Simulation summary

Li₂KAsSe₄ (I4̄2m), Li-site Mg (MgLi), under the most favorable growth conditions for the defect by r2SCAN+rVV10 with HSE06 band edges (remark: further charges may be stable) → midgap formation energy 0.45 eV
HfBaSi₃O₉ (P6̄c2), Ba-site Er (ErBa), under the most favorable growth conditions for the defect by r2SCAN with HSE06 band edges → defect formation energy of the +1 charge state for EF at the valence band edge -1.98 eV, defect formation energy of the 0 charge state for EF at the valence band edge 3.29 eV, defect formation energy of the -1 charge state for EF at the valence band edge 9.76 eV
CaAu2 (Imma), (001) surface, ending in Ca over 2 Au by r2SCAN meta-GGA → scalar surface stress ½ Tr f (positive if tensile) 0.7 N/m
(100)-oriented GaIn₉Ca₂ surface (P4/mmm), Ca₂In₃Ga termination above 6 In by r2SCAN meta-GGA → E_vac − EF 3.3 eV
Mg₃TeO₆ (R3̄), Te-site Sb (SbTe), Wyck. 3a, frac. coords. 0 0 0 by r2SCAN with HSE06 band edges (remark: further charges may be stable) → emission linewidth at 300 K for electron capture by the 0 charge state 0.76 eV
(100)-oriented YPS surface (Pnma), P termination above YS, from the bulk band edges by HSE06 hybrid DFT → ionization potential 4.7 eV
(111)-oriented GaCr₃ surface (Pm3̄n), half a plane of Ga termination above 3 Cr by r2SCAN meta-GGA → m_loc of the uppermost Cr sites 3.52 μB
ZrHfO₄ (Pc), La–Y defect pair (LaHf–YHf), alloy in an ordered configuration by PBE0 (remark: the host may rearrange around La_Hf–Y_Hf(+2); the host may rearrange around La_Hf–Y_Hf(+1)) → trap level Et − Ev (2+/+) 0.85 eV
(112̄0)-oriented FeLa₃SiS₇ surface (P6₃), La termination above La and S, from the bulk band edges by HSE06 hybrid DFT → electron affinity (EA) 1.9 eV
(010)-oriented VBa₂S₄ surface (P2₁/m), half a plane of S termination above Ba₂VS₂ and 2 S, from the bulk band edges by HSE06 hybrid DFT → ionization potential 5.3 eV
Ca2MnAlO5 (Ima2), (101) surface, ending in Mn over CaO2 and, on the other side, ending in Ca over O by r2SCAN meta-GGA → average surface energy of the two slab faces 1.44 J/m², mean tensile surface stress averaged over in-plane directions -0.4 N/m
Ti₅BaO₁₁ (P2₁/c), Ba vacancy (VBa) by r2SCAN with HSE06 band edges (remark: further charges may be stable) → number of unpaired spins in charge state +3 1, number of unpaired spins in charge state +2 2, number of unpaired spins in charge state -2 0.00
PbPo₀.₅₁₄Se₀.₄₈₆ (Fm3̄m), randomly substituted solid solution by HSE06 hybrid DFT → theoretical energy gap 0.8 eV
La₀.₂₆₇Pb₀.₇₃₃Te (Fm3̄m), randomly substituted solid solution by r2SCAN+rVV10 (remark: The cell didn't keep the structure that is given, since its atoms moved up to 1.1 Å from their sites, so its values are those of a distorted form) → average Pb–Te bond length 3.33 Å, average La–Te bond length 3.26 Å
(100)-oriented Mn₂GeS₄ surface (Pnma), Mn termination above 2 S, from the bulk band edges by r2SCAN meta-GGA → electron affinity (EA) 4.8 eV
Co₀.₇₄₆Pd₀.₂₅₄ (Fm3̄m), randomly substituted solid solution by r2SCAN meta-GGA → V/N 12 Å^3/atom
KNaS (Pnma), interstitial H by r2SCAN with HSE06 band edges → zero-phonon line energy E_ZPL for capture of a hole by the defect with charge 0 2.01 eV, structural relaxation energy after a defect of charge 0 captures a hole 1.66 eV, average phonon energy ⟨ħω⟩ for hole trapping at a defect of charge 0 125 meV, lower bound on the Huang–Rhys factor S for hole capture in charge state 0 13.3, classical activation energy for non-radiative capture of a hole by the defect with charge 0 0.02 eV
(112)-oriented Pt₂La₃Si₂N₃ surface (I4/mmm), Si termination above LaN by r2SCAN meta-GGA → scalar surface stress ½ Tr f (positive if tensile) 2.1 N/m
(131)-oriented Sc₆GeTe₅ surface (C2/m), Sc termination above Sc₄GeTe₅ by r2SCAN meta-GGA → scalar surface stress ½ Tr f (positive if tensile) 1.8 N/m
Sb₂O₃ (Pccn), O-site F (FO), Wyckoff 4c, x = 0.25, y = 0.25, z = 0.52, in the chemical potential limit that most favors the defect by r2SCAN with HSE06 band edges → defect formation energy of the +1 charge state for EF at the valence band edge -1.71 eV, defect formation energy of the -1 charge state for EF at the valence band edge 3.38 eV
Cu₀.₇₄₆Pd₀.₂₅₄ (Fm3̄m), randomly substituted solid solution by r2SCAN meta-GGA → mean nearest-neighbour Pd–Pd distance 2.68 Å, avg. NN spacing (Pd–Cu) 2.61 Å, mean nearest-neighbour Cu–Cu distance 2.58 Å
(210)-oriented Cd₃MgS₄ surface (P4̄3m), half a plane of Cd termination above half a plane of S, Mg (out of MgCd) and 2 S, from the bulk band edges by r2SCAN+rVV10 → electron affinity (EA) 4.0 eV
(100)-oriented CdSiN₂ surface (Pna2₁), N termination above CdSi, from the bulk band edges by r2SCAN meta-GGA → ionization potential 5.5 eV
K6Si2O7 (P21/c), Al on Si's site by r2SCAN with HSE06 band edges (remark: further charges may be stable) → trap level Et − Ev (0/-) 2.30 eV, trap depth Ec − Et (0/-) 2.95 eV
NaPO3 (P-1), Cl on O's site, site 2i at 0.13 0.73 0.51 by HSE06 hybrid DFT → trap level Et − Ev (+/-) 4.46 eV, trap depth Ec − Et (+/-) 2.74 eV
(010)-oriented AlZnON surface (Pca2₁), ZnO termination above AlN, from the bulk band edges by HSE06 hybrid DFT → ionization potential 6.4 eV
(130)-oriented InMgYTe₃ surface (Cmcm), Mg termination above In, from the bulk band edges by HSE06 hybrid DFT → ionization potential 4.7 eV
KCuZrSe3 (Cmcm), Zr on Cu's site, in the growth that favours it most by r2SCAN with HSE06 band edges → defect formation energy of the +3 charge state for EF at the valence band edge -0.63 eV, defect formation energy of the +1 charge state for EF at the valence band edge 1.07 eV
Sr3ZnNb2O9 (P-3m1), (01-11) surface, ending in Sr3O3 over ZnNb2O6 and, on the other side, ending in ZnNb2O6 over Sr3O3 by r2SCAN meta-GGA → average surface energy of the two slab faces 1.19 J/m², energy of occupied surface states above the valence band maximum 0.57 eV, mean tensile surface stress averaged over in-plane directions 1.5 N/m
Ir₀.₀₆₂Ti₀.₉₃₈O₂ (Pbca), randomly substituted solid solution by r2SCAN meta-GGA → formation energy per atom -3.1 eV/atom
Gd3ONSe2 (C2/m), neutral N vacancy, N-rich by r2SCAN meta-GGA → formation energy E_f 3.9 eV
Al₇InN₈ (Cm), antisite N on the In sublattice (NIn) by HSE06 hybrid DFT → zero-phonon line energy E_ZPL for capture of a hole by the defect with charge 0 2.32 eV, structural relaxation energy after a defect of charge 0 captures a hole 0.98 eV, average phonon energy ⟨ħω⟩ for hole trapping at a defect of charge 0 67 meV, lower bound on the Huang–Rhys factor S for hole capture in charge state 0 14.7, classical activation energy for non-radiative capture of a hole by the defect with charge 0 0.46 eV, peak emission energy Eem for hole capture at charge 0 (if radiative) 1.34 eV